Computed values

Calculations on a (1 0 0)-oriented NbSnO₃F surface (Pna2₁) with r²SCAN yield a surface energy of 0.48 J/m². With r²SCAN, we obtain for the (100) surface of VNi12CuZn2 (P4/mmm) a surface energy of 2.38 J/m². With r²SCAN, we obtain for a (1 3 2)-oriented ZrHf₂YN₅ surface (Cmcm) a surface energy of 1.80 J/m². With r²SCAN, we obtain for a (1 0 1)-oriented MgCuSiPN₄ surface (I4̄) a surface energy of 1.98 J/m². Calculations on a (1 0 1̄)-oriented AlFeLi₂O₄ surface (P2/m) with r²SCAN+U yield a surface energy of 0.96 J/m². Calculations on a (1 1 0)-oriented Sr₃NTe surface (Cmcm) with r²SCAN (remark: perhaps lowered by a distortion) yield a surface energy of 0.38 J/m². Calculations on a (0 1 0)-oriented Si₃O₃N₂ surface (Cmc2₁) with r²SCAN yield a surface energy of 2.18 J/m². With r²SCAN, we obtain for a (4 0 1̄)-oriented Pd₂NiTe₂ surface (P2₁/m) (no spin) a surface energy of 0.57 J/m². Calculations on a (2 1 0)-oriented CoHfAs surface (Pnma) (no spin) with r²SCAN yield a surface energy of 1.60 J/m². Calculations on the (10-13) surface of ScMo3N6 (P6322) with r²SCAN yield a surface energy of 0.96 J/m². With r²SCAN, we obtain for a (101̄1)-oriented Ga₂Mg₂₁Ca₁₁Li₂O₃₆ surface (P3m1) a surface energy of 1.80 J/m². Calculations on a (1 1 0)-oriented BeMn₁₆Nb₁₅ surface (Fm3̄m) (no spin) with r²SCAN yield a surface energy of 2.93 J/m². With r²SCAN+rVV10, we obtain for the (10-12) surface of Al2S3 (P31c) (remark: perhaps lowered by a distortion) a surface energy of 0.75 J/m². With r²SCAN+rVV10, we obtain for a (1 0 0)-oriented TaAg₃Te₂Se₂ surface (F4̄3m) (remark: may be polar) a surface energy of 0.51 J/m². With r²SCAN, we obtain for a (0 0 1)-oriented beta-strontium hafnium sulfide surface a surface energy of 0.67 J/m². With r²SCAN+rVV10, we obtain for the (21-30) surface of Y4AlN3 (P63/mmc) a surface energy of 1.61 J/m².